DFT results

| Formula | System | Method | Remark | Electron affinity (polarization's negative face) [eV] |
|---|---|---|---|---|
| a free-standing (101) film of 8 cation layers cut from polar orthorhombic (Pca21) Hf0.5Zr0.5O2 | polar axis c, Hf and Zr in alternate planes, with 3 H2O taken up on each face and 1 × (H⁺ taken off on the positive face and H⁺ added on the negative face) per 37 Å² cell | one-shot HSE06 on r²SCAN+rVV10 orbitals and geometries | not checked against measurements; sensitive to the arrangement of H; the k-mesh can miss a band edge | 0.86 |